Computed values

| Crystal | Case | Theory | Remark | Energy of the segregated solute minus that of the solute on a substitutional site in bulk Cu [eV] |
|---|---|---|---|---|
| platinum at the Σ5 (210)[001] symmetric tilt grain boundary in fcc copper | substituting for Cu 1.1 Å from the boundary plane, one solute atom per 0.86 nm² | r²SCAN | this method missed its lab check | 0.13 |